First-principles data

Ru1 Si1 Ti1 in Cm, no. 8, spin-unpolarized
functional: r²SCAN
density: 6.95 g/cm³
cohesive energy: 6.14 eV/atom
states at Fermi level: 0.357 per eV per atom

N4 Ti1 Zr3 in Pm-3m, no. 221
functional: r²SCAN
density: 6.80 g/cm³
energy above competing phases: 62 meV/atom
cohesive energy: 6.99 eV/atom
states at Fermi level: 0.39 per eV per atom

Mg1 N2 Zr1 in R-3m, no. 166
functional: r²SCAN
density: 5.20 g/cm³
energy above competing phases: 11 meV/atom
cohesive energy: 5.84 eV/atom

Mn3Al10 in P63/mmc
functional: r²SCAN
density: 3.75 g/cm³
energy above competing phases: -12 meV/atom
cohesive energy: 3.72 eV/atom
states at Fermi level: 0.33 per eV per atom
experiment: density 3.708 g/cm³ (X-ray)

La4Zn2O in I4/mmm
functional: r²SCAN
density: 6.18 g/cm³
energy above competing phases: 40 meV/atom
cohesive energy: 4.11 eV/atom
states at Fermi level: 0.41 per eV per atom

O3 Sr1 Zn2 in Pmn21, no. 31
functional: r²SCAN
density: 5.35 g/cm³
energy above competing phases: 77 meV/atom
cohesive energy: 4.23 eV/atom

N1 V8 in P42/mnm, no. 136
functional: r²SCAN
density: 6.28 g/cm³
energy above competing phases: -13 meV/atom
cohesive energy: 5.07 eV/atom
states at Fermi level: 0.95 per eV per atom

Nb1 Rh7 in Fm-3m, no. 225
functional: r²SCAN
density: 11.97 g/cm³
energy above competing phases: 31 meV/atom
cohesive energy: 5.80 eV/atom
states at Fermi level: 0.97 per eV per atom

B1 Ba1 F2 Ga1 O3 in P-62c, no. 190
functional: r²SCAN
density: 5.08 g/cm³
energy above competing phases: -17 meV/atom
cohesive energy: 5.73 eV/atom

α-diniobium carbide in Pnma, no. 62
functional: r²SCAN
density: 7.78 g/cm³
energy above competing phases: -65 meV/atom
cohesive energy: 7.42 eV/atom
states at Fermi level: 0.20 per eV per atom
experiment: Nb2C (hexagonal): density 7.8 g/cm³ (298 K); Nb2C (hexagonal, P63/mmc): cohesive energy 8.1 eV per atom (atomization energy from thermochemical data at 298 K)

double perovskite LiBa2ReO6
functional: r²SCAN
density: 6.99 g/cm³
energy above competing phases: -89 meV/atom
cohesive energy: 5.62 eV/atom

brownmillerite Sr2In2O5 in Ima2, no. 46
functional: r²SCAN
density: 5.73 g/cm³
energy above competing phases: 46 meV/atom
cohesive energy: 4.87 eV/atom

N1 Sc1 Ti2 in Cmmm, no. 65
functional: r²SCAN
density: 4.25 g/cm³
energy above competing phases: 77 meV/atom
cohesive energy: 5.57 eV/atom
states at Fermi level: 0.88 per eV per atom

Bi3ScSe6 in P21/m
functional: r²SCAN+rVV10
density: 6.95 g/cm³
energy above competing phases: 85 meV/atom
cohesive energy: 3.54 eV/atom

As2 Ca3 P1 in P-62m, no. 189
functional: r²SCAN+rVV10
density: 3.30 g/cm³
energy above competing phases: -2 meV/atom
cohesive energy: 4.02 eV/atom

Hf2 Sb3 Te1 in Pnnm, no. 58
functional: r²SCAN+rVV10
density: 9.70 g/cm³
energy above competing phases: 112 meV/atom
cohesive energy: 4.56 eV/atom
states at Fermi level: 0.37 per eV per atom

Cu3 Fe2 Mg1 O8 in R-3m, no. 166
functional: r²SCAN+U
density: 5.29 g/cm³
energy above competing phases: 60 meV/atom
states at Fermi level: 0.24 per eV per atom

Pd2MnIn in Fm-3m
functional: r²SCAN
density: 9.80 g/cm³
energy above competing phases: -4 meV/atom
cohesive energy: 4.02 eV/atom
states at Fermi level: 0.41 per eV per atom

Rh6Zn5Ga in C2/m
functional: r²SCAN
density: 10.54 g/cm³
energy above competing phases: -1 meV/atom
cohesive energy: 4.09 eV/atom
states at Fermi level: 0.40 per eV per atom

Cu1 Ga1 La2 in Pmmn, no. 59
functional: r²SCAN
density: 6.87 g/cm³
energy above competing phases: 42 meV/atom
cohesive energy: 4.05 eV/atom
states at Fermi level: 0.59 per eV per atom

osmium tetraphosphide in C2221, no. 20
functional: r²SCAN
density: 6.67 g/cm³
energy above competing phases: 35 meV/atom
cohesive energy: 4.76 eV/atom
experiment: OsP4 (r (CdP4 type), P21/c): density 6.78 g/cm³ (298 K, X-ray density)

O11 Te4 Tm2 in C2/c, no. 15
functional: r²SCANh
density: 7.13 g/cm³
energy above competing phases: -9 meV/atom

trisodium phosphate in Pmn21, no. 31
functional: r²SCAN
density: 2.53 g/cm³
energy above competing phases: 14 meV/atom
cohesive energy: 4.60 eV/atom
experiment: Na3PO4 (P-421c): cohesive energy 3550.7 kJ/mol (298 K)

C3 Mg1 Ti4 in R-3m, no. 166
functional: r²SCAN
density: 4.09 g/cm³
energy above competing phases: 38 meV/atom
cohesive energy: 6.20 eV/atom
states at Fermi level: 0.39 per eV per atom

Al2 C1 Te1 in I-42d, no. 122
functional: r²SCAN
density: 4.31 g/cm³
energy above competing phases: 103 meV/atom
cohesive energy: 4.53 eV/atom

Sb3 Zn1 Zr2 in P-4m2, no. 115
functional: r²SCAN+rVV10
density: 7.60 g/cm³
energy above competing phases: 7 meV/atom
cohesive energy: 4.29 eV/atom
states at Fermi level: 0.45 per eV per atom

Ca2CoRu3Si4 in P-4m2
functional: r²SCAN
density: 5.62 g/cm³
energy above competing phases: 19 meV/atom
cohesive energy: 5.35 eV/atom
states at Fermi level: 0.52 per eV per atom

As1 Ca1 Ge1 Ni2 in I4mm, no. 107
functional: r²SCAN
density: 6.24 g/cm³
energy above competing phases: 12 meV/atom
cohesive energy: 4.28 eV/atom
states at Fermi level: 0.61 per eV per atom

Ga1 Rh1 Sr2 in R3m, no. 160
functional: rev-vdW-DF2
density: 4.50 g/cm³
energy above competing phases: 5 meV/atom
states at Fermi level: 0.71 per eV per atom

Rh1 S4 V2 in C2/m, no. 12
functional: r²SCAN
density: 4.93 g/cm³
energy above competing phases: 43 meV/atom
cohesive energy: 4.83 eV/atom
states at Fermi level: 0.46 per eV per atom

Cs1 F6 Ga1 Mg1 in Imma, no. 74
functional: r²SCAN+rVV10
density: 4.28 g/cm³
energy above competing phases: -28 meV/atom
cohesive energy: 4.59 eV/atom

Sc5 Se5 Si1 in Cm, no. 8
functional: r²SCAN
density: 4.42 g/cm³
energy above competing phases: 40 meV/atom
cohesive energy: 5.12 eV/atom
states at Fermi level: 0.26 per eV per atom